crystal	symmetry	functional	result
KGdZnTe₃	Cmcm, #63	HSE06	calculated direct gap E_g^dir 2.14 eV; calculated SOC-corrected band gap 1.84 eV
C₉H₂₁Cl₂N₃OPt	P1̄, #2	HSE06	calculated direct gap E_g^dir 4.33 eV; calculated SOC-corrected band gap 4.16 eV; calculated direct gap E_g,dir with spin-orbit coupling included 4.18 eV
AgCrP₂Se₆	C2, #5	HSE06	calculated direct gap E_g^dir 1.57 eV
Tl₂CeNpSe₄	P2/m, #10	HSE06	calculated direct gap E_g^dir 1.92 eV
Ag2PbF6	P-1	HSE06	calculated direct gap E_g^dir 2.45 eV; calculated SOC-corrected band gap 2.30 eV
AmBrCl	Pnma, #62	HSE06	calculated direct gap E_g^dir 2.31 eV; calculated SOC-corrected band gap 1.73 eV
Tl2PuSe3	C2/m	HSE06	calculated direct gap E_g^dir 0.41 eV
Tl₂HgCl₃F	Immm, #71	HSE06	calculated direct gap E_g^dir 3.39 eV; calculated SOC-corrected band gap 2.55 eV; calculated direct gap E_g,dir with spin-orbit coupling included 3.36 eV
CsK₂CuS₂	Pnnm, #58	HSE06	calculated direct gap E_g^dir 3.67 eV; calculated SOC-corrected band gap 3.39 eV
KBaLaF6	P-6	HSE06	calculated direct gap E_g^dir 9.09 eV; calculated SOC-corrected band gap 9.03 eV
Ba₄SrO₅	I4/m, #87	GW (G0W0 from r2SCAN)	calculated direct gap E_g^dir 4.04 eV; quasiparticle weight at the valence band maximum 0.76; QP renormalization factor Z_CBM 0.84; calculated SOC-corrected band gap 4.01 eV; calculated direct gap E_g,dir with spin-orbit coupling included 4.01 eV
AcAlTeO₆	P3̄1c, #163	HSE06	calculated direct gap E_g^dir 5.53 eV; calculated SOC-corrected band gap 5.27 eV; calculated direct gap E_g,dir with spin-orbit coupling included 5.42 eV
CrVO₃	P1, #1	HSE06	calculated direct gap E_g^dir 2.55 eV
N₂H₃I₃	P2₁/m, #11	HSE06	calculated direct gap E_g^dir 1.73 eV; calculated SOC-corrected band gap 1.45 eV; calculated direct gap E_g,dir with spin-orbit coupling included 1.76 eV
RaCoF₄	P2₁, #4	HSE06	calculated direct gap E_g^dir 5.13 eV; calculated SOC-corrected band gap 5.12 eV
SnGe2F8	C2/m	HSE06	calculated direct gap E_g^dir 4.79 eV; calculated SOC-corrected band gap 4.68 eV; calculated direct gap E_g,dir with spin-orbit coupling included 4.79 eV